Computed values

| Compound | Case | Functional | Remark | Al 2p3/2 CLS relative to the substrate component [eV] | Al 2p3/2 initial-state shift vs. the substrate line [eV] | Final-state term of ΔE_B(Al 2p3/2) relative to the substrate peak [eV] |
|---|---|---|---|---|---|---|
| pristine α-Al2O3(0001) | surface Al atom (bonded to H and 3 O; 0.5 Å above the adsorbate-free surface's top heavy atom) beside reacted Si2H6 (split into H5Si2 (on O) and H (on Al)), coverage 0.73 per nm² | r2SCAN ΔSCF on r2SCAN+rVV10 geometries | its lab check passed, but had no case like this; other products may be lower | -0.22 | -0.39 | 0.17 |